Crystal & Space group & System & Theory & Result \\
\hline
Rb$_2$Pd$_3$Te$_4$ & Fmmm, orthorhombic & temperature: 300 & Boltzmann equation in PET-MAD, on a structure that the potential relaxed and DFT didn't & relative weight of the Wigner coherence term in κ$_{lat}$ at room temperature (BTE with an ML interatomic potential) 16.00 %; proportion of heat-carrying phonon scattering due to 4-phonon interactions at room temperature (Peierls-Boltzmann equation, machine-learning force field) 18.0 %; phonon mean-free-path at a normalised accumulated thermal conductivity of 0.5 at room temperature (Peierls–Boltzmann equation, ML interatomic potential) 7.6 nm; a-axis lattice thermal conductivity at room temperature (BTE, machine-learned potential) 0.54 W/(m·K); lattice contribution to the thermal conductivity along b at room temperature (Boltzmann transport, ML interatomic potential) 0.51 W/(m·K); lattice thermal conductivity along [001] at room temperature obtained by solving the BTE with MLIP force constants 0.20 W/(m·K) \\
Au$_2$SbAsTe$_2$ & P2$_1$/c, monoclinic & temperature: 600, bands: hse06, doping: 19 & Boltzmann transport at a constant relaxation time (r²SCAN's bands fitted to HSE06's, with spin-orbit coupling) & S (n$_e$ = 10¹⁹ cm⁻³, T = 600 K, constant τ) -396 μV/K; electron conductivity effective mass at 600 K and a carrier concentration of 10¹⁹ cm⁻³ 0.33 m_e; Fermi surface complexity factor at an electron concentration of 10¹⁹ cm⁻³ and 600 K 6.2; maximum n-type power factor at 600 K (τ = 10 fs) 50.7 μW/(cm K²); n-type PF_max (best axis, 600 K, τ = 10 fs) 75.8 μW/(cm K²); thermoelectric power factor (PF) anisotropy ratio, best/worst axis, with electron doping optimized for the best axis (T = 600 K) 2.2 \\
KNaCaSiS$_4$ & P2$_1$, monoclinic & temperature: 300 & Boltzmann equation in the hybrid HSE06 & mean phonon thermal conductivity at room temperature from Boltzmann transport with the HSE06 hybrid functional 0.64 W/(m·K); lowest directional lattice thermal conductivity at room temperature from the Boltzmann transport equation with HSE06 0.46 W/(m·K); ratio of maximum to minimum directional lattice thermal conductivity at room temperature from the Boltzmann transport equation with HSE06 1.77; mode-averaged relative phonon linewidth ⟨Γ/ω⟩ (HSE06 + BTE, 300 K) 5.97 %; off-diagonal fraction κ$_{OD}$/κ$_L$ at room temperature from phonon Boltzmann transport at the HSE06 level 52.42 % \\
Fe$_2$CoPd & Fm$\bar{3}$m, cubic & - & r2SCAN & maximum atomic magnetic moment μ$_{max}$ 3.25 μ_B; saturation magnetization 1.96 T; magnitude of the spin polarisation of the Fermi-level density of states 79 %; min(E$_{non}$-FM) − E$_{FM}$ 145 meV per magnetic atom \\
LiCaPdAgSb2 & R3m & - & PBEsol & calculated density 6.23 g/cc; energy above the convex hull of competing phases 131 meV atom⁻¹; D(E$_F$) 0.59 per eV per atom \\
Cd2Sn2Sb3P & C2 & - & r²SCAN+rVV10 & net magnetization 0.00 μB/atom \\
Ta$_2$WSi$_6$ & I4/mmm, tetragonal & - & Meep, on r²SCAN+rVV10 & extinction ratio of the wire grid at 365 nm 51.1 dB; WGP transmission T (λ = 365 nm) 59 % \\
CuCdBeGaTe4 & I-4 & - & r²SCAN+rVV10 & calculated density 5.81 g/cc; energy above the convex hull of competing phases 18 meV atom⁻¹; cohesive energy 3.19 eV per atom \\
(01$\bar{1}$3)-oriented CaMgZn$_4$N$_4$ surface & P$\bar{3}$m1, trigonal & - & r2SCAN & surface formation energy 1.13 J/m² \\
Sr$_4$HgCdSn$_2$ & R$\bar{3}$m, rhombohedral & - & r2SCAN & average volume per atom 32.8 Å3/atom \\
(110)-oriented Ta$_3$Os surface & Pm$\bar{3}$n, cubic & - & r2SCAN & work function Φ 4.12 eV \\
Y$_4$SbTe$_3$ & Pm$\bar{3}$m, cubic & - & r2SCAN & r2SCAN resistivity of a square wire of width 8 nm at room temperature 46.5 μΩ·cm \\